Simulation summary

compound  case  method  mixing enthalpy ΔH_mix with respect to Ti₂Te₂P and Zr₂Te₂P in the same 2D structure [meV/atom]
ZrTiTe₂P  two-dimensional (2D) nanosheet  PET-OMAD-S (machine-learned potential)  24.99